## V2MoCr (P4/mmm)
DFT-PBEsol results
theoretical VBM–CBM gap: 0.00 eV

## Ti2Si (10-10) surface (P63/mmc), 15.2 Å thick layer
DFT-PBEsol results
theoretical VBM–CBM gap: 0.00 eV

## KPrS2 (11-20) surface (R-3m), 4.1 Å thick layer
DFT-HSE06 results
theoretical VBM–CBM gap: 3.91 eV

## HgMg2ZnTe4 (Pmm2)
WC results
theoretical VBM–CBM gap: 1.09 eV

## Pd4Cu3Ga2 (10-10) surface (P-3m1), 3.6 Å thick layer
DFT-HSE06 results
theoretical VBM–CBM gap: 0.00 eV

## MgH2OCl2 (Pnma)
HSE12 results
theoretical VBM–CBM gap: 7.37 eV

## InVSe2 (P-6m2), (11-20) surface, 4.9 Å film
DFT-r2SCAN results
theoretical VBM–CBM gap: 0.00 eV

## CaHgBr2 (11-20) surface (R-3m), 14.5 Å thick layer
DFT-HSE06 results
remark: doubtful: the result may owe much to the strain of another method's geometry
theoretical VBM–CBM gap: 2.50 eV

## CsCo3O6 (100) surface (C2/m), 9.4 Å thick layer
HISS results
remark: doubtful: the run may have ended in a false, metastable or unconverged electronic or spin state
theoretical VBM–CBM gap: 2.08 eV

## SrCaSi4 (P-3m1)
BEEF-vdW results
theoretical VBM–CBM gap: 0.00 eV

## LaYAsSb (R3m)
DFT-HSE06 results
theoretical VBM–CBM gap: 0.00 eV

## SnSe5 (C2/m), nanosheet, 2L
DFT-r2SCAN results
theoretical VBM–CBM gap: 0.77 eV

## Cs2MgZnTl2F8 (Amm2)
r²SCAN+D3(BJ) results
theoretical VBM–CBM gap: 4.72 eV

## Mg2GeO4 (magnesium orthogermanate) (Fddd), (001) surface, 13.5 Å thick layer
DFT-HSE06 results
theoretical VBM–CBM gap: 4.67 eV
experiment: Mg2GeO4 (spinel, Fd-3m): optical gap = 5.1 eV (film, spectroscopic ellipsometry)

## Rb2VF2Cl4 (110) surface (C2/m), 16.8 Å thick layer
DFT-PBEsol results
theoretical VBM–CBM gap: 0.39 eV

## Zr8C3N2 (110) surface (C2/m), 16.7 Å thick layer
DFT-r2SCAN results
theoretical VBM–CBM gap: 0.00 eV

## MgCdSeTe (11-20) surface (R3m), 11.0 Å thick layer
DFT-HSE06 results
theoretical VBM–CBM gap: 2.51 eV

## CdHgZn3Te5 (11-20) surface (R3m), 8.8 Å thick layer
DFT-HSE06 results
theoretical VBM–CBM gap: 2.10 eV

## CsO3Br (R3m), (11-20) surface, 12.9 Å film
DFT-HSE06 results
theoretical VBM–CBM gap: 6.07 eV

## Cs2GeBr6 (Fm-3m), (110) surface, 7.5 Å film
HSE03 results
theoretical VBM–CBM gap: 2.28 eV

## BaIr2As2 (I4/mmm)
HISS+SOC results
theoretical VBM–CBM gap: 0.00 eV

## AgCd2AlO4 (I-42m)
DFT-HSE06 results
theoretical VBM–CBM gap: 1.37 eV

## Na2ThP2 (11-20) surface (P-3m1), 10.9 Å thick layer
HSEsol results
theoretical VBM–CBM gap: 1.57 eV

## BaSr2FeO5, slab model of the (010) surface, slab thickness of about 12 Å, surface indexed in the ordered cell
DFT-HSE06 results
theoretical VBM–CBM gap: 0.00 eV

## Ir3RhAl4 (100) surface (I4/mmm), 4.2 Å thick layer
PBEsol+DMFT results
theoretical VBM–CBM gap: 0.00 eV

## LaRh4Sn6 (I-42m)
DFT-HSE06 results
theoretical VBM–CBM gap: 0.00 eV

## Sr2Au2Bi (Cmmm)
r²SCAN+SOC results
theoretical VBM–CBM gap: 0.00 eV

## La2SbTe3 (P4/nmm)
DFT-PBEsol results
theoretical VBM–CBM gap: 0.00 eV

## ScNaNb2O7 (C2)
DSH results
theoretical VBM–CBM gap: 7.00 eV

## HfZr4C5 (110) surface (I4/mmm), 7.0 Å thick layer
DFT-HSE06 results
theoretical VBM–CBM gap: 0.00 eV

## B2 RhGa (Pm-3m)
WC results
theoretical VBM–CBM gap: 0.00 eV

## VPd7 (I4/mmm)
DFT-HSE06 results
theoretical VBM–CBM gap: 0.00 eV